formula & symmetry & system & functional & F adsorption energy (r2SCAN) [eV] \\
\hline
iron gallium boride (Fe$_{6}$Ga$_{2}$B) & Fm$\bar{3}$m & (111) facet, slab: large & DFT (r2SCAN) & -1.083 \\
rock-salt HfN & Fm-3m & (100) surface & DFT (r2SCAN) & -2.873 \\